According to DFT (r2SCAN), a pair made of nitrogen at an interstitial site and a substitutional bismuth dopant (N_i–Bi_Si) in Si (defect charge of 0) (remark: such values missed their lab check; one k-point can split like atoms by about 0.3 eV; the frozen core may make Si's shifts 10 to 20% too large) has an initial-state Si 2p binding-energy shift from the perfect crystal (one atom 4.4 Å from the defect's centre) of -0.06 eV, an initial-state Si 2p binding-energy shift from the perfect crystal (one atom 4.5 Å from the defect's centre) of -0.15 eV, an initial-state Si 2p binding-energy shift from the perfect crystal (mean over 2 atoms 4.7 Å from the defect's centre) of -0.23 eV and an initial-state Si 2p binding-energy shift from the perfect crystal (one atom 5.5 Å from the defect's centre) of 0.02 eV.